Computed values

| compound | case | method | remark | result |
|---|---|---|---|---|
| a free-standing (101) film of 8 cation layers cut from polar orthorhombic (Pca21) Hf0.5Zr0.5O2 | polar axis c, Hf and Zr in alternate planes, with 1 × (Cl⁻ added on the positive face and H⁺ added on the negative face) per 37 Å² cell | r2SCAN+rVV10 | not checked against measurements; sensitive to the arrangement of H | vacuum level on the side the polarization points toward minus that on the opposite side 1.34 eV; Δ(E_vac − E_VBM) relative to the bare film (bulk VBM, mean of the two faces) 0.11 eV |
| GaEt3 adsorbed on β-Si3N4(0001) with 6.0 NH2 and 6.0 NH per nm² | molecular adsorption, coverage 0.67 nm⁻² | HSE06-D3//r2SCAN+rVV10 | not checked against measurements | adsorption energy (negative if bound) -1.28 eV |
| amorphous InGaZnO4 | Ga atom (bonded to 5 O; 3.54 Å from the defect) at an O vacancy (charge 0; the missing O was bonded to 1 In, 1 Ga and 1 Zn; nearest metals In at 1.4 Å, Ga at 1.6 Å, Zn at 2.3 Å, Zn at 2.8 Å and Zn at 3.0 Å) | HSE06 on r2SCAN geometries | such values missed their lab check; a learned potential made the glass | ⁷¹Ga quadrupolar coupling constant C_Q 21.6 MHz |
| *AlH(CH3)Cl → *AlHCl + *CH3 on the Al-terminated (100) facet of RuAl | - | harmonic transition-state theory on optB88-vdW//rev-vdW-DF2 | the same calculation in rev-vdW-DF2 missed its lab check on barriers | lg(k_fwd/s⁻¹) at 200 °C 0.1; lg(k_fwd/s⁻¹) at 300 °C 2.3; lg(k_fwd/s⁻¹) at 400 °C 3.9; log10 of the reverse rate constant in s⁻¹ at 300 °C, per site at unit coverages 5.9; log10 of the fraction of gas-phase collisions with the surface that lead to reaction at 300 °C 0.0 |
| tetragonal (P42/nmc) HfO2 with Ce on 6.25% of the cation sites | clamped to the polar phase's (111) plane at +3% biaxial strain, in its own lowest orientation, one quasi-random Hf30Ce2O64 cell | GGA-PBEsol | not checked against measurements; the tetragonal cell is distorted, and is tetragonal only on average | average ion-clamped dielectric constant ε_∞ 5.30 |
| Si(100) 2×1 with both atoms of every dimer bearing one Cl | etch step (*Ge)2(*SiCl)SiCl + Cl(g) → (*Ge)2SiCl2 + *SiCl• (Cl• breaking the Si-Si dimer bond; Ge in place of two of the site's Si neighbours), periodic surface cell, 1.18 nm² in area | RPBE//r2SCAN+rVV10 | not checked against measurements; other bonds change too; without the halogen atom's spin-orbit coupling | product energy with respect to the separated reactants -0.74 eV |
| hydroxylated (001) face of anatase-phase TiO2 bearing 4.7 terminal OH groups per square nanometer | surface Ti atom (bonded to 4 O, and to N of the adsorbate; 1.5 Å below the adsorbate-free surface's top heavy atom) beside the adsorbed product of the step OH* + aniline → NHPh* + H2O, areal coverage of 0.78 per square nanometer | r2SCAN+rVV10 | the real surface's full reconstruction is left out; the product may have lower forms | minimum Ti–O bond length 1.79 Å; maximum bond distance r_max(Ti–O) 2.08 Å; surface–adsorbate Ti–N bond length 1.90 Å |
| the gas-phase dissociative electron attachment e⁻ + CH2Cl → CHCl + H⁻ | - | CCSD(T)//ωB97X-D3(BJ) | not checked against measurements; a ground state's spin is unsure; spin-contaminated | E_th (thermochemical, 0 K) 3.61 eV |
| single Ir atom on free-standing monolayer 1H-WSe2 with one Se of the top layer substituted by O | as adsorbed, incident from above, supercell with 81 atoms in the sheet | HSE06+rVV10 on r2SCAN+rVV10 geometries | - | HOMO energy referenced to vacuum at the atom-bearing face -5.34 eV; ε_LUMO relative to E_vac on the atom's side -4.09 eV |
| the gas-phase reaction In(triaz)3 → In(triaz)2 + triaz | triaz: 1,3-diisopropyltriazenido | a collision-limit estimate on r2SCAN-D4//PBE0-D3(BJ) | not checked against measurements | log10(k∞,max/s⁻¹) at 200 °C -9.5; log10(k∞,max/s⁻¹) at 300 °C -3.7; log10(k∞,max/s⁻¹) at 400 °C 0.3 |
| adsorbed Ru cluster of 6 atoms on alpha-cristobalite SiO2 (101) having 4.9 NH2 sites per nm² | most stable structure located, not reacted with the substrate | rev-vdW-DF2 | the same calculation in r2SCAN+rVV10 missed its lab check; may include a change of the surface itself; an atom lies within the surface; includes the cost of raising sunken adatoms to the surface; the surface is metastable, as it has a lower form | energy released per atom when isolated adatoms aggregate into the cluster (positive if exothermic) 1.88 eV; adatom detachment energy (one atom, final state an isolated adatom) 3.02 eV |
| gas-phase dissociation GaCl(NMe2)⁻ → GaCl⁻ + NMe2 | - | ωB97M-V//ωB97X-D3(BJ) | not checked against measurements | E_diss at 0 K 2.99 eV |